HfZr2Ga2 [P4/mbm] | r2SCAN (remark: doubtful: a missing or small moment may come from starting with too little spin, or none) | electronic density of states near the Fermi level (within about 0.4 eV) 0.965 states/eV per atom
Sb6Se4Te5 [C2/m, monoclinic], 2D sheet, 1L nanosheet | rVV10 | cleavage energy E_cl 0.40 J/m^2
Hf2Rh2Au [P4/mbm], (100) surface, 11.0 Å film | BEEF-vdW (remark: doubtful: it includes the strain energy of another functional's geometry) | E_surf 1.71 J/m^2
La3Pd2CuAl3 [P-62m, hexagonal] | r2SCAN | V/N 21.8 Å^3/atom
MgCd2ZnSe4 [P3m1, trigonal], (11-20) surface, 4.2 Å thick layer | PBEsol | E_surf 0.30 J/m^2
YSiO [R-3m], (11-20) surface, 5.6 Å film | HSE06 | IP 3.55 eV
Ba2LaTaO6 [R-3], Zr substituting for Ba, 1 in 8 | r2SCAN+rVV10+SOC | substitution energy E_sub 3.40 eV
MnAuAg [I4mm, tetragonal] | HSEsol | total magnetic moment per atom 1.45 μB/atom
Ru2Al3 [I4/mmm], Pt substituting for Ru, 1 in 10 | r2SCAN+SOC | electronic density of states near the Fermi level (within about 0.4 eV) 0.213 states/eV per atom
ordered Ga0.2Al0.8N [Cm, monoclinic], neutral Ga monovacancy, calculated in a cell of 50 atoms | r2SCAN | net spin magnetic moment per cell 3 μB | largest on-site spin moment 0.545 μB
MgZn2S3 [P31m, trigonal], S-site As (next to 4 Zn), on 1 of 18 sublattice sites | PBEsol | substitution energy E_sub 2.61 eV
Pt6Cu5Sb [Immm, orthorhombic], (001) surface, 17.8 Å thick layer | r2SCAN | average nearest-neighbor distance 2.616 Å | slab thickness d between the centres of the outermost atoms 16.11 Å | separation of the closest pair of atoms 2.569 Å
ordered Mg0.2Cd0.8Te [R3m, rhombohedral] | HISS | calculated lowest direct bandgap 2.058 eV
CsLiCdTe2 [I-4m2, tetragonal] | r2SCAN | CBM effective mass 0.21 m_0
Ti2Pt2S5O3 [Cm] | r2SCAN | D_calc 6.189 g cm⁻³ | average nearest-neighbor distance 2.079 Å | lattice parameter a 9.584 Å | unit-cell parameter b 7.684 Å | unit-cell parameter c 6.957 Å | conventional unit cell angle β 133.4 degrees
TiW2Mn [F-43m, cubic], Mn-site Cr, on 1 of 8 sublattice sites | PBEsol | substitution energy E_sub 0.29 eV